DFT results

## tetragonal Rb₂SeBr₄ [I4/mmm], +2% biaxial strain in the (110) plane, other dimensions held
HSE06 hybrid DFT results
calculated minimum direct band gap: 2.984 eV

## monoclinic HgTl₂PbCl₄ [C2/m], -2% biaxial strain in the (100) plane
AM05 results
calculated minimum direct band gap: 2.416 eV